crystal & symmetry & system & theory & remark & result \\
\hline
the reaction Ir(EtCp)(CO)2* → Ir(EtCp)(CO)* + CO* on Ir(111) precovered with 1.9 (EtCp) per nm² & - & 1.61 nm² cell & harmonic transition-state theory on rev-vdW-DF2 & this method missed its lab check on clean surfaces' barriers; an adsorbate's ring lies on the surface, and has nearly left its metal; may be too fast, as any rise to the separated fragments isn't counted & log10 of the forward rate coefficient in s⁻¹ at 200 °C 9.8; log10 of the forward rate coefficient in s⁻¹ at 300 °C 10.4; log10 of the forward rate coefficient in s⁻¹ at 400 °C 10.8 \\
IrO2 (iridium oxide) & P4_2/mnm & B_i migration & r²SCAN & not checked against measurements & migration barrier for 3D diffusion without ZPE correction 3.00 eV; activation barrier for 3D migration including zero-point vibrational energy 2.97 eV \\
rutile GeO2 & P42/mnm & Os on Ge's site, net spin 0 μB at charge +2 and 1 μB at charge +1 & HSE06 & - & (+1/+2) charge transition level above the VBM 0.82 eV; (+1/+2) charge transition level below the CBM 2.95 eV \\
indium gallium oxide (amorphous, 1 In per 2 Ga) & - & O atom (neighbours Ga at 1.83 Å (which has 4 O), Ga at 1.85 Å (4 O), In at 2.53 Å (6 O); 2.79 Å from the defect) at an O vacancy (charge +2; the missing O was bonded to 1 In and 3 Ga; nearest metals Ga at 1.8 Å, Ga at 2.3 Å, In at 2.8 Å, Ga at 3.2 Å and Ga at 3.5 Å) & r²SCAN with a full core hole & such values missed their lab check; a learned potential made the glass & O K-edge onset energy relative to that of the same atom in the defect-free cell -0.24 eV; O K-edge absorption centroid shift relative to the same atom without the defect -0.05 eV \\
amorphous SiO_x network with stoichiometry x = 1.75 (represented by Si40O70) & - & reaction Si-O + HBr → Si-Br + H-O of one molecule with one Si-O bond, at one 1.63 Å bond picked as typical, with the attacked Si bonded to 3 O and 1 Si, and the leaving O to 2 Si at an angle of 147° to the bond & r²SCAN+rVV10 & the glass is a bond-switching model; the attacked bond doesn't fully break; a higher saddle may lie on the way & ΔE_ZPE at the TS (vs. free gas + empty glass) 0.00 eV \\
interstitial O atom in the vicinity of the a-Al2O3/a-InGaZnO4 interface & - & 3.0 Å into the amorphous InGaZnO4 from interface 2, bonded to 1 In + 1 O + 1 Zn at charge 0, bonded to 1 Al + 2 In + 1 Zn at charge -2 & HISS & one site in one model; includes a wider rearrangement of the stack; not converged with the cell's size; its depth differs with its charge; the same calculation in HSE06 missed its lab check & 0/-2 CTL referenced to the VBM of amorphous InGaZnO4 2.01 eV \\
bare Mo(110) slab & - & F atom (bonded to Ti) of intact adsorbed TiF4, coverage 0.89 per nm² & PBEsol ΔSCF on r²SCAN+rVV10 geometries & its lab check passed, but had no case like this & F 1s BE (vs. EF, one-point calibration to experiment) 684.09 eV \\
clean (100) surface of germanium with p(2×2) ordering of buckled dimers & - & surface Ge atom (bonded to 3 Ge, and to Ru of the adsorbate; 0.5 Å below the adsorbate-free surface's top heavy atom; one of 2 alike) beside intact adsorbed Ru(EtCp)2, coverage 0.78 per nm² & HSE06 ΔSCF on r²SCAN+rVV10 geometries & its lab check passed, but had no case like this; partly dissociated, with a bond stretched by over 18%; a 3p hole stands in for the 3d one & Ge 3d5/2 core ionization energy (relative to the vacuum level of the surface with no adsorbate, calibrated using one experimental peak) 33.78 eV; ΔEB(Ge 3d5/2) relative to the substrate line -0.04 eV \\
ordered Hf0.5Zr0.5O2 & Pc & Mg_Hf-Si_Hf, polar orthorhombic phase, Hf and Zr in alternate (001) planes, charge -2, atom: Mg with 7 O at 2.03 to 2.46 Å, part of the defect & r²SCAN & - & Mg Bader charge q (ground state) 1.71 e \\
germanium vacancy close to the interface between SiO2 and Si0.75Ge0.25(110) strained to the Si lattice constant & - & 4.8 Å into the Si0.75Ge0.25 from interface 1, at a site bonded to 1 Ge + 3 Si & HSE06 & one site in one model; one charge is only metastable; the defect moves or rebonds away from this site; its rebonding leaves an atom further out short of a bond; not converged with the cell's size; this method missed its lab check; includes rebonding & Franck–Condon (vertical) charge transition level, -3 → -2, above the Si0.75Ge0.25 valence band edge 0.88 eV; ΔQ (-2/-3) 22.1 amu^½ Å \\
gas-phase dissociative ionization e⁻ + BMe3(PMe3) → BMe2(PMe3)⁺ + CH3 + 2 e⁻ & - & - & PBE0-D3(BJ)//ωB97X-D3(BJ) & not checked against measurements & 0 K thermochemical limit for the reaction 8.31 eV \\
parallel two-layer stack with ZrSe2 (AbC) below and CdCl2 (AbC) above & - & sites lettered from the bottom, anions in capitals, strained to a common lattice & optB86b-vdW & not checked against measurements & out-of-plane potential difference (top minus bottom, in vacuum) 66.0 mV; wavenumber of the rigid-layer shear mode 16.4 cm⁻¹; rigid-layer compressional mode frequency 31.4 cm⁻¹ \\
a-In–Ga–Zn–O with cation ratio In:Ga:Zn = 2:1:2 & - & In atom (bonded to 6 O; 3.01 Å from the defect) at an O vacancy with one H 2.2 Å away (charge -1; as H on metal; the missing O was bonded to 3 In and 1 Ga; the metals nearest to the vacant site are Ga at 1.6 Å, In at 2.2 Å, In at 2.5 Å, In at 2.5 Å and Ga at 3.4 Å) & r²SCAN & not checked against measurements; a learned potential made the glass; it may ionize in a larger cell; metals trap two of the electrons, and in HSE06 such forms are almost never as stable as charge +1; without the cell's charged background, about 0.2 eV higher per unit of positive charge; with the core hole its sign may differ & initial-state ΔBE(In 1s) vs. the In mean in the defect-free film -0.78 eV; initial-state chemical shift of the In 1s XPS binding energy from the same atom's defect-free value -0.27 eV \\
Ti & P63/mmc & La on Ti's site at the I2 stacking fault on (0001) & r²SCAN & - & dNN(La), site closest to fault plane 2.996 Å; distance between La and its closest neighboring atom, far from the fault 3.026 Å; defect relaxation volume away from the fault, in the bulk-like region 13.0 Å³ \\
a-In–Ga–Zn–O with cation ratio In:Ga:Zn = 1:2:1 & - & O atom (bonded to 2 Ga and 1 Zn; 3.84 Å from the defect) at an O vacancy (charge +2; the missing O was bonded to 2 In, 1 Ga and 1 Zn; nearest metals Ga at 2.1 Å, In at 2.3 Å, Zn at 2.6 Å, In at 3.1 Å and Zn at 3.3 Å) & r²SCAN & such values missed their lab check; a learned potential made the glass; the sign means little, as η is near 1 & ¹⁷O QCC (C_Q) -4.79 MHz; quadrupolar asymmetry parameter ηQ 0.98 \\
(101) face of alpha-cristobalite SiO2 with 2.4 O-bound trimethylsilyl groups and 2.4 OH groups per square nanometre & - & F atom (bonded to Si; one of 2 alike) of intact adsorbed SiF2, coverage 0.61 per nm² & PBEsol ΔSCF on r²SCAN+rVV10 geometries & its lab check passed, but had no case like this; one of several forms of this termination; at best metastable, as a reacted form is lower & F 1s core ionization energy (relative to the vacuum level of the surface with no adsorbate, calibrated using one experimental peak) 690.59 eV \\